Computed values

Calculations on cubic calcium metasilicate perovskite with DD-r²SCANH yield a calculated largest energy gap near the Fermi level of 7.256 eV and a calculated occupied-unoccupied gap of 7.256 eV.

Calculations on substitutional Pb on the Al site in rhombohedral Ta$_2$NiAl$_3$ (R-3m, no. 166) (1 out of 12) with r²SCAN+SOC yield an average DOS within approximately ±0.4 eV of the Fermi level of 0.462 states/eV per atom.

With r2SCAN meta-GGA, we obtain for a neutral vacant Mn site (site 1 of 2) in orthorhombic Mn$_2$Ni (Pnma, no. 62) (24-atom simulation cell) an average DOS within approximately ±0.4 eV of the Fermi level of 0.905 states/eV per atom, a degree of spin polarisation around E$_F$ of -2.00 %, a net spin magnetization integrated over the cell of 56.12 Bohr magnetons and a largest atomic spin magnetic moment of 3.532 Bohr magnetons.

Calculations on the (110) surface of Ta2MoPd (P4/mmm) (6.9 Å film) with DFT (PBEsol) yield a surface energy per unit area of 2.47 J/m^2.

With DFT-LDA, we obtain for the (001) surface of orthorhombic WMo$_2$Ge$_6$ (Fmmm, no. 69) (14.0-Å-thick slab) a WF of 4.55 eV.

With r2SCAN meta-GGA, we obtain for a neutral vacant Ti site (next to 1 N and 2 O) in tetragonal Ti$_8$N$_4$O (P-4m2, no. 115) (26-atom simulation cell) a mean outward NN displacement Δr around the defect of 0.007 angstrom and a maximum host-atom displacement of 0.182 angstrom.

With DFT (PBEsol), we obtain for rhombohedral Ta$_3$Nb$_3$Pt$_2$ (R32, no. 155) an average DOS within approximately ±0.4 eV of the Fermi level of 1.015 states/eV per atom.

With MACE-MPA-0 (machine-learned potential), we obtain for a neutral vacant Ta site in trigonal TaSnS$_2$Se$_2$ (P-3m1, no. 164) (24-atom cell, chemical potentials of the pure elements) (remark: doubtful: it includes the strain energy of another functional's geometry) a defect formation enthalpy ΔH$_f$ of 2.71 eV.

Calculations on a neutral vacant Sb site (next to 1 Se and 5 Te) in a sheet of Sb$_6$SeTe$_8$ (30-atom cell, chemical potentials of the pure elements) with r2SCAN meta-GGA yield a defect formation enthalpy ΔH$_f$ of 1.53 eV.

With r2SCAN meta-GGA, we obtain for Ta3Nb2Au (P4/mmm) a volume per atom of 17.9 Å³ per atom.

With rMS-RPBEl, we obtain for the (110) surface of tetragonal MoCu$_5$ (P4/mmm, no. 123) (9.0-Å-thick slab) (remark: doubtful: it includes the strain energy of another functional's geometry) a surface energy per unit area of 1.89 J/m^2.

Calculations on a sheet of Bi$_2$Sb$_2$Te$_3$Se$_3$ with DFT (PBEsol) yield an electron affinity of 4.86 eV.

With DFT (PBEsol), we obtain for tetragonal Ir$_2$Ni$_3$Pt$_9$Ag$_2$ (I4/mmm, no. 139) a ρ$_{calc}$ of 18.40 g/cm3, an average distance from each atom to its closest neighbor of 2.668 angstrom, a cell parameter a of 5.442 angstrom, a c-axis length of 15.43 angstrom, a mean Ni–neighbor distance (12 nearest neighbors) of 2.708 angstrom and a mean Pt–neighbor distance (12 nearest neighbors) of 2.729 angstrom.

With HSE06 hybrid DFT, we obtain for the (110) surface of cubic ScAuZnAl (F-43m, no. 216) (11.4-Å-thick slab) a calculated E$_{gap}$ of 0.00 eV.

With HSE06+D3(BJ), we obtain for a neutral vacant S site (site 2 of 3) in monoclinic TiPtS$_3$Se (Cm, no. 8) (36-atom cell, chemical potentials of the pure elements) (remark: doubtful: it includes the strain energy of another functional's geometry) a defect formation enthalpy ΔH$_f$ of 2.06 eV.

Calculations on rhombohedral PdNi$_3$ (R-3m, no. 166) with PET-OMat-S (machine-learned potential) yield a minimum optical phonon frequency ω$_{min}$ at the Γ point (imaginary modes negative) of 79.45 cm⁻¹.

Calculations on the (11-20) surface of GaAl3P3As (P3m1) (9.7 Å film) with HISS yield an ionization potential of 6.32 eV.

Calculations on rhombohedral Co$_2$PdNi$_4$ (R3m, no. 160) with PBEsol+DMFT yield a calculated E$_{gap}$ of 0.00 eV.

Calculations on trigonal Ta$_2$W$_2$SSe$_7$ (P3m1, no. 156) with HSE06+D3(BJ) yield an average DOS within approximately ±0.4 eV of the Fermi level of 0.293 states/eV per atom.

Calculations on orthorhombic Nb$_3$Co$_4$Ge$_4$ (Immm, no. 71) with DFT (PBEsol) yield an average DOS within approximately ±0.4 eV of the Fermi level of 0.695 states/eV per atom.

With DFT (PBEsol), we obtain for orthorhombic K$_2$NaLiAg$_4$I$_8$ (P222, no. 16) a hole effective mass m$_h$* harmonically averaged over directions of 0.509 mₑ and an optical transition energy (median) of 5.748 eV.

Calculations on the (010) surface of orthorhombic MnCo$_2$ (Cmcm, no. 63) (19.0-Å-thick slab) with DFT (PBEsol) yield a WF of 5.13 eV.

With r2SCAN meta-GGA, we obtain for a neutral vacant Cs site in trigonal Cs$_2$PdTeO$_6$ (P-3m1, no. 164) (30-atom simulation cell) a net spin magnetization integrated over the cell of 0.999 Bohr magnetons and a largest atomic spin magnetic moment of 0.073 Bohr magnetons.

With DFT (PBEsol), we obtain for a neutral vacant Cu site in rhombohedral CoNi$_2$CuAl$_4$ (R-3m, no. 166) (32-atom simulation cell) an average DOS within approximately ±0.4 eV of the Fermi level of 0.381 states/eV per atom.